DFT results

Within LDA on r2SCAN+rVV10 geometries, an isolated slab with 8 metal-atom layers built from bulk ferroelectric Pca21 ZrO$_{2}$ in the (011) orientation (polar direction c, surface excess of 3 O per 38 Å² on each side, as peroxo species) (remark: not checked against measurements; includes the effect of the field from its faces' net charge; rough, as the bare film leaves this phase) is found to have an E$_{ads}$ per O bound as peroxide (vs. bare film + O$_{2}$, negative if favorable) of 0.300 eV.
an isolated slab with 6 metal-atom layers built from bulk ferroelectric Pca21 HfO$_{2}$ in the (001) orientation (polar direction [001], 1×2 periodicity, OH⁻/H⁺ adsorbed on the positive/negative surface, 3 of each ion per 52 Å² cell) was studied in one-shot HSE06 on r2SCAN+rVV10 orbitals and geometries (remark: not checked against measurements; includes the effect of the field from its faces' net charge; rough, as the bare film leaves this phase), where its reaction energy relative to the bare film per pair of charges added to the surfaces, with uptake of H$_{2}$O (negative if favorable) equals -1.254 eV.